Q: What does r²SCAN+rVV10 give for a full inhibitor layer of dichlorodimethylsilane (bound by SiMe2Cl2 + H* → SiC2H6Cl* + HCl) on amorphous Si3N4 film surface with NH2 and NH site densities of 4.3 and 4.3 nm⁻², respectively (1.16 nm² cell, 2.6 molecules per nm²) (remark: one patch of a glass that a learned potential made; the slab has a lower form)?
A: The mean Si–N bond distance between adsorbate and surface is 1.71 Å, the mean net Bader charge of the largest adsorbed fragment per molecule is 0.79 e and the change in cell dipole moment relative to the uninhibited surface, positive with the positive end outward is -0.47 e Å.